Q: What does PBE0-D3(BJ)/SMD//B3LYP-D4 with 12 explicit outer waters give for the aqueous half-reaction [Cu(C4H4O5)(H2O)5] + e⁻ ⇌ [Cu(C4H4O5)(H2O)2]⁻ + 3 H2O (ligand, in any protonation state: L-malate) (remark: the method's mean absolute error on like measurements is 0.19 V)?
A: The standard reduction potential vs SHE is 0.09 V.